We ran r2SCAN+rVV10 on triclinic C₂₀H₂₂N₂NiO₁₀S₂ (No. 2) and found that its electron effective mass me* at 5° to [011] is 1.9 m₀ and its electron mass in a direction 19° away from the perpendicular to the b–c plane is 9.2 m₀. When CuZnCoF6 (C2/c) is calculated with r2SCAN+U, the electron effective mass me* at 23° to [101] is 2.6 m₀ and the electron effective mass me* at 8° to [10−1] is 24 m₀.